Simulation summary

monoclinic Ge5Si3 (Pm, #6), gallium dopant on a silicon site (site 2 of 3), 1 out of 24 | DFT-LDA | calculated gap between filled and empty levels: 0.000 eV
Ni4CuAg (P-1) | DFT (PBEsol) | density of states within about 0.4 eV of the Fermi level: 1.458 states/eV per atom | spin polarisation near the Fermi level: -48.24 % | largest spin moment on one atom: 0.459 μB
Cu2ZrTe3 (C2/m) | HSE06 hybrid DFT (remark: doubtful: the average over energy may be far from the value at the Fermi level itself, and can even change the other way) | density of states within about 0.4 eV of the Fermi level: 0.028 states/eV per atom
MoSi2-type Au2Al (I4/mmm, #139), (101) face, slab thickness = 9.3 Å | HISS | work function: 4.6 eV